Compound	Space group	System	Functional	Remark	Result
Al3PAsSb (11-20)	P3m1	8.2 Å film	DFT-LDA	doubtful: it includes the strain energy of another functional's geometry	surface formation energy 0.78 J m-2
Si3As4	P31c	-	r2SCAN meta-GGA	-	heat of formation 0.07 eV atom⁻¹